According to r²SCAN ΔSCF on HSE06 geometries, a Zr atom (bonded to 6 O at 2.04 to 2.26 Å; 2.3 Å from the defect's centre; 4.0 Å into the orthorhombic Hf0.5Zr0.5O2 from the interface) at an O vacancy (charge +2; 4.5 Å into the orthorhombic Hf0.5Zr0.5O2 from the interface) in a stack of orthorhombic-phase (100) Hf₀.₅Zr₀.₅O₂ on top of a-SiO₂ (remark: atoms' shifts narrowly missed their lab check; one small model of the interface; the alloy is an ordered stand-in) has a Zr 3d core-level shift (CLS) referenced to the same atom in the defect-free cell of 0.36 eV. At the r²SCAN ΔSCF level, a vacant Y site adjacent to a substitutional Zr impurity at the Y site (Va_Y–Zr_Y) in cubic Y₂O₃ (#206) (charge -2, on the Y site with 6 O at 2.28 Å and the Y site with 6 O at 2.25 to 2.33 Å, atom: Zr with 6 O at 1.99 to 2.29 Å, part of the defect) (remark: such values missed their lab check, which had only other elements) shows a Zr 3d core-level binding energy shift relative to substitutional Zr on the Y site in charge state +1 of -1.08 eV, an initial-state Zr 3d binding-energy shift with respect to the Zr_Y defect with charge +1 of -1.10 eV and a final-state component of the Zr 3d CLS (vs. Zr_Y with q = +1) of 0.02 eV. At the PBEsol ΔSCF on r²SCAN geometries level, a substitutional Zr impurity at the Hf site adjacent to a substitutional Mg impurity at the Hf site (Zr_Hf–Mg_Hf) in baddeleyite-type HfO₂ (charge -2, atom: Zr with 7 O at 1.99 to 2.32 Å, part of the defect) (remark: such values missed their lab check, which had only other elements) shows a Zr 3d core-level binding energy shift relative to substitutional Zr on the Hf site in charge state 0 of -0.49 eV. At the r²SCAN ΔSCF on HSE06 geometries level, a Zr atom (bonded to 6 O at 2.04 to 2.31 Å; 3.6 Å from the defect's centre; 3.6 Å into the amorphous ZrO2 from the interface) at an O vacancy (charge +2; 4.2 Å into the amorphous ZrO2 from the interface) in a stack of non-crystalline ZrO₂ layer over a non-crystalline Al₂O₃ underlayer (remark: atoms' shifts narrowly missed their lab check; one small model of the interface; includes a wider rearrangement of the stack; atoms move off their sites) shows a Zr 3d XPS peak shift toward higher binding energy from the average position inside the amorphous ZrO₂ before the defect is introduced of 0.36 eV.